Simulation summary

* Rb2Se3 [Cmc21], holes: HSE06 with spin–orbit coupling absolute Seebeck coefficient S(T = 300 K) at doping level N = 1e+18 cm⁻³ 658 μV/K, absolute Seebeck coefficient S(T = 300 K) at doping level N = 1e+19 cm⁻³ 460 μV/K, absolute Seebeck coefficient S(T = 300 K) at doping level N = 1e+20 cm⁻³ 264 μV/K, absolute Seebeck coefficient S(T = 300 K) at doping level N = 1e+21 cm⁻³ 84 μV/K
* ZnGaAlSe4 [I-4], mobile holes (h⁺): r2SCAN with spin–orbit coupling absolute Seebeck coefficient S(T = 300 K) at doping level N = 1e+18 cm⁻³ 543 μV/K, absolute Seebeck coefficient S(T = 300 K) at doping level N = 1e+19 cm⁻³ 351 μV/K, absolute Seebeck coefficient S(T = 300 K) at doping level N = 1e+20 cm⁻³ 189 μV/K, absolute Seebeck coefficient S(T = 300 K) at doping level N = 1e+21 cm⁻³ 77 μV/K
* half-Heusler LiZnN, electrons as charge carriers: HSE06 with spin–orbit coupling absolute Seebeck coefficient S(T = 300 K) at doping level N = 1e+18 cm⁻³ -281 μV/K, absolute Seebeck coefficient S(T = 300 K) at doping level N = 1e+19 cm⁻³ -112 μV/K, absolute Seebeck coefficient S(T = 300 K) at doping level N = 1e+20 cm⁻³ -30 μV/K
* pentahydrite (MgSO4·5H2O), mobile holes (h⁺): HSE06 with spin–orbit coupling (remark: The holes are so heavy that they may hop rather than move in bands, which the calculation assumes) absolute Seebeck coefficient S(T = 300 K) at doping level N = 1e+18 cm⁻³ 788 μV/K, absolute Seebeck coefficient S(T = 300 K) at doping level N = 1e+19 cm⁻³ 590 μV/K, absolute Seebeck coefficient S(T = 300 K) at doping level N = 1e+20 cm⁻³ 391 μV/K, absolute Seebeck coefficient S(T = 300 K) at doping level N = 1e+21 cm⁻³ 191 μV/K